Q: What does DFT (r2SCAN) give for rhombohedral BaHgO₂ in R-3m, #166?
A: The κ_ph,a (300 K, r2SCAN BTE) is 5.91 W m⁻¹ K⁻¹, the κ_lat,b (300 K, BTE, r2SCAN) is 5.91 W m⁻¹ K⁻¹, the lattice contribution to the c-axis thermal conductivity at room temperature from Boltzmann transport theory at the r2SCAN level is 9.87 W m⁻¹ K⁻¹, the thermal-conductivity-weighted median phonon mean free path at room temperature from r2SCAN BTE calculations is 63.0 nm, the mean κ_lat at room temperature with no phonon–isotope scattering (r2SCAN phonon BTE) is 7.27 W m⁻¹ K⁻¹ and the τ_4ph⁻¹/τ_tot⁻¹ for heat-carrying modes (r2SCAN-BTE, T = 300 K) is 14.0 %.